First-principles data

We ran r2SCAN+rVV10 with HSE06 band edges on ZrS3 on MgAl2S4 and found that its electron barrier from the lower sheet into the upper is -1.70 eV.

We ran r2SCAN+rVV10 with HSE06 band edges on the P63/mmc InGaO3(11-20)/Pa-3 ruthenium diselenide (100) interface and found that its valence offset (film less substrate) is -1.27 eV and its conduction offset (film less substrate) is 0.804 eV.

We ran r2SCAN on the (210) cubic perovskite BaNbO3 surface and found that its work function is 2.13 eV.

When Pnma Ca2GeO4(100) on P-421m BaS3(101), fit 2 is calculated with r2SCAN+rVV10 with HSE06 band edges, the valence offset (film less substrate) is -1.97 eV and the conduction offset (film less substrate) is 1.03 eV.